Computed values

* Rb$_{4}$I$_{3}$Br (Cmmm, no. 65): r²SCAN+rVV10 calculated min. direct gap (incl. SOC) 4.07 eV
* Pb$_{2}$CeS$_{4}$ (Pbam, no. 55): r²SCAN+rVV10 calculated min. direct gap (incl. SOC) 0.61 eV
* InSnS$_{2}$Br (P2$_{1}$/m, no. 11): r²SCAN+rVV10 calculated min. direct gap (incl. SOC) 1.54 eV
* Cs$_{3}$GaBi$_{2}$ (Ibam, no. 72): r²SCAN+rVV10 calculated min. direct gap (incl. SOC) 0.13 eV
* KBiZnSe$_{3}$ (P2$_{1}$/m, no. 11): r²SCAN+rVV10 calculated min. direct gap (incl. SOC) 1.54 eV
* Li$_{3}$PaO$_{4}$ (I4/mmm, no. 139): r2SCAN calculated min. direct gap (incl. SOC) 3.28 eV
* CaAu2Cl8 (C2/c): r²SCAN+rVV10 calculated min. direct gap (incl. SOC) 1.74 eV
* Bi$_{3}$(Se$_{2}$O$_{5}$)(SeO$_{3}$)$_{3}$F (P2$_{1}$, no. 4): r2SCAN calculated min. direct gap (incl. SOC) 3.45 eV
* Rb$_{2}$Pb(SeO$_{3}$)$_{2}$ (R-3m, no. 166): r2SCAN calculated min. direct gap (incl. SOC) 3.61 eV
* Li$_{2}$AgIBr$_{2}$ (Cmc2$_{1}$, no. 36): r²SCAN+rVV10 calculated min. direct gap (incl. SOC) 3.35 eV
* Cs$_{2}$NaAuBr$_{6}$ (I4/mmm, no. 139): r²SCAN+rVV10 calculated min. direct gap (incl. SOC) 0.81 eV
* AlIrBr6 (C2): r²SCAN+rVV10 calculated min. direct gap (incl. SOC) 2.16 eV